We ran SevenNet-l3i5 (machine-learned potential) on SnMgO2 (space group P42mc) and found that its energy relative to the Imma order is 5.856 meV/atom.